Computed values

## HgCd3Se2Te2 in No. 156
r²SCANh results
computed Eg: 0.63 eV

## Sc5Ge3 in No. 193, uniaxial strain ε = +0.8% along [1-100]
DFT-r2SCAN results
average transverse strain: -0.158 %

## In4AlP4Sb in No. 44, P = 2 GPa
DFT-PBEsol results
computed smallest valence-to-conduction band gap at the same k-point: 0.412 eV

## Hf2Ti2Al3 in No. 191, uniaxial strain ε = -1.5% along [1-100]
SevenNet-l3i5 (machine-learned potential) results
E_strain: 1.992 meV per atom
uniaxial tensile stress (negative in compression): -2.360 GPa

## V3B4 in Immm, +3% uniaxial strain along [001]
EV93 results
DOS within ~0.2 eV of EF: 0.422 states/eV per atom

## Cd3Zn4SSe6 in Cm
DFT-r2SCAN results
a-axis lattice constant: 13.69 Å
b-axis length: 4.092 Å
c: 12.40 Å
volumetric mass density: 5.306 g cm⁻³
⟨dNN⟩: 2.473 Å
angle β between the conventional lattice vectors a and c: 95.76 degrees

## CrAlF6 in Fm-3m, on the lattice of MoAlF6
Hartree-Fock results
magnetic moment per atom: 0.38 Bohr magnetons per atom

## ScRu2BP in No. 63
HISS results
computed Eg: 0.00 eV